Calculated properties

* Ag3Pt5 [Amm2, orthorhombic], fixed Ag3Au5 cell: LDA density of states within about 0.2 eV of the Fermi level 0.847 states/eV per atom